r2SCAN+rVV10 run on hydroxyl-covered monoclinic ZrO2(-111) with a bridging OH density of 4.5 × 10¹⁴ cm⁻², surface O atom (bonded to 3 Zr, and to B of the adsorbate; 0.9 Å below the adsorbate-free surface's top heavy atom) beside intact adsorbed BF3, 0.75 nm⁻² coverage (remark: a bond of the surface opens) finished: shortest O–Zr bond length = 2.24 Å, longest O–Zr bond = 2.39 Å, distance from surface O to the bonded B atom of the adsorbate = 1.43 Å